[PET-OMat-S (machine-learned potential)] Co2 Ni1 (I4_1/amd, no. 141): volume per atom = 10.8 A^3/atom
[r2SCAN] ordered ScCu2Al0.5Ga2.5 (Cmmm, no. 65): volume per atom = 15.3 A^3/atom
[MACE-MPA-0 (machine-learned potential)] Ag4 Pd1 Zn5 (P4/mmm, no. 123): volume per atom = 15.8 A^3/atom
[PET-OMAD-S (machine-learned potential)] ordered In0.25Ga0.75P0.25Sb0.75 (Amm2, no. 38): volume per atom = 27.6 A^3/atom
[HSE06] C1 Sb2 Y4 (Fmmm, no. 69): volume per atom = 25.5 A^3/atom
[PBEsol] As8 Mo1 Nb2 Ta1 (Pm, no. 6): volume per atom = 17.4 A^3/atom
[HSE06] AlSiCN (P3m1): volume per atom = 10.3 A^3/atom
[PBEsol] Ca1 Cu1 Mg1 (Pbcm, no. 57): volume per atom = 22.3 A^3/atom